First-principles data

Task: estimate the PBE result for Co₂HfSi₂ [No. 139].
Answer: unit-cell parameter a 3.735 Å, cell parameter along the c axis 9.639 Å, mass density 8.706 g cm⁻³, average nearest-neighbor distance 2.373 Å and separation of the closest pair of atoms 2.244 Å

Q: What does MACE-MPA-0 (machine-learned potential) give for a neutral N vacancy (next to 3 Sn and 2 Zn) in ZnSnN2 [P-6m2] (32-atom cell, from the pure elements)?
A: The defect formation energy is 0.09 eV.